DFT results

Calculations on Fe2Co2Cu5Au3 (space group Cm) (-1.5% biaxial strain in the (001) plane) with GGA-PBEsol yield a unit-cell edge length a of 6.944 Å, a unit cell dimension b of 7.642 Å, a c-axis lattice parameter of 5.972 Å, a theoretical density of 12.46 g/cm3, an average nearest-neighbour interatomic distance of 2.472 Å and a shortest Co–X distance (X in the first shell) of 2.337 Å.

With PBE0, we obtain for C₄H₁₀N₂S₄ (space group #14) a calculated band gap of 2.13 eV.

With HSE, we obtain for Rb₂NaNF₆ (space group #225) an atomic volume of 14.3 Å3/atom.

With r²SCAN, we obtain for PdPt₂AgO₆ (space group #65) ((001) plane strained biaxially by +2.4%) a unit-cell edge length a of 7.402 Å, a unit cell dimension b of 10.59 Å, a c-axis lattice parameter of 3.065 Å, a theoretical density of 9.680 g/cm3, an average nearest-neighbour interatomic distance of 2.061 Å and a shortest Ag–X distance (X in the first shell) of 2.351 Å.